Computed values

At the PBEsol level, As3BN4 (space group No. 215) (remark: without LO-TO splitting) shows a highest zone-center phonon frequency of 758 cm⁻¹.